First-principles data

compound	symmetry	measured	functional	result
Rb5Co2O4	No. 2	-	hybrid DFT (HSE06)	computed direct band gap 2.64 eV
SmNiAs	No. 187	-	DFT (r2SCAN)	orbital-resolved DOS at EF for Sm 5d (eV⁻¹ per Sm atom) 0.77; orbital-resolved DOS at EF for Ni 3d (eV⁻¹ per Ni atom) 0.45; orbital-resolved DOS at EF for As 4s (eV⁻¹ per As atom) 0.009; orbital-resolved DOS at EF for As 4p (eV⁻¹ per As atom) 0.21
SrIrO3	No. 194	-	DFT (r2SCAN)	net magnetic moment μ 0.00 Bohr magnetons per atom
yttrium oxycarbonate (Y2O2(CO3))	No. 63	-	DFT (r2SCAN)	dE_g/dP 19.6 meV/GPa; computed V(dE_g/dV) -2.68 eV; computed volume deformation potential of the minimum direct band gap -2.67 eV; hydrostatic bulk modulus 137 GPa
PrMgNi4	F-43m	-	DFT (r2SCAN)	⟨q_Bader⟩(Pr) 1.22 e; ⟨q_Bader⟩(Mg) 1.52 e; ⟨q_Bader⟩(Ni) -0.68 e
MgAu2Ga2	P63/mmc	-	DFT (r2SCAN)	L* (CIELAB colour) 87; a* value 3; yellowness (b*) 3; CIELAB chroma 4
KGe(CO3)(PO4)	No. 4	-	DFT (r2SCAN)	conduction-band effective mass 0.77 m₀
stannite copper magnesium tin sulfide	-	band gap 1.6 eV	hybrid DFT (HSE06)	computed energy gap 1.48 eV
FeRh4Zn2Ge	No. 123	-	DFT (r2SCAN)	C11 348 GPa; C12 131 GPa; C13 159 GPa; C33 319 GPa; C44 107 GPa; C66 78.4 GPa
Ba3Hf2Se7	I4/mmm	-	hybrid DFT (HSE06)	computed direct band gap 1.34 eV; computed fundamental gap including spin–orbit effects 0.95 eV; computed minimum direct band gap with spin-orbit coupling 1.14 eV
Ti2AgN	Cmcm	-	DFT (r2SCAN)	principal EFG component Vzz at the Ag site 7.38 ×10²¹ V/m²; ηQ(Ag) 0.43; principal EFG component Vzz at the N site 0.71 ×10²¹ V/m²; ηQ(N) 0.17; N quadrupolar coupling constant CQ (absolute value) 0.350 MHz; highest nuclear quadrupole resonance frequency of nitrogen 0.278 MHz
BaSrGeSe4	No. 11	-	r2SCAN + spin-orbit coupling	hole-band spin splitting 0.00 meV; valence-band linear Rashba/Dresselhaus spin-splitting coefficient 0.00 eV Å; conduction-band spin splitting 0.00 meV; conduction-band spin-splitting coefficient α 0.00 eV Å
La6CmO12	No. 148	-	DFT (r2SCAN)	hole eff. mass (ab plane) 5.7 m₀; m*h,∥c 18 m₀
lithium hexahydroxostannate (Li2Sn(OH)6)	No. 14	-	DFT (r2SCAN)	bulk modulus 47 GPa
MgRhCu2	No. 119	-	DFT (r2SCAN)	unscreened Drude ħω_p 5.37 eV; minimum Drude plasma frequency over polarization directions 5.15 eV; lowest plasmon energy 10.15 eV; −Re(ε)/Im(ε) at a wavelength of 633 nm 0.22; solar-weighted absorptance of an optically thick sample 40 %; visible light transmittance of a 10 nm film 25 %
VRh4Pt3	No. 139	-	DFT (r2SCAN)	average atomic basin volume of vanadium from Bader analysis 8.8 Å^3; average atomic basin volume of rhodium from Bader analysis 14.1 Å^3; average atomic basin volume of platinum from Bader analysis 16.1 Å^3